{"formula": "monoclinic NbReO5Cl2", "sg": "Cm, No. 8", "xc": "r2SCAN+rVV10", "average volume per atom [Å3/atom]": 17.8}
{"formula": "hexagonal Na2Bi", "sg": "P6/mmm, No. 191", "xc": "r²SCAN", "average volume per atom [Å3/atom]": 27.3}
{"formula": "Nd3Fe2Ni9B4", "sg": "P6/mmm", "xc": "r²SCAN", "average volume per atom [Å3/atom]": 12.5}
{"formula": "LiCd2Te2F13", "sg": "P1", "xc": "r2SCAN+D4", "average volume per atom [Å3/atom]": 14.6}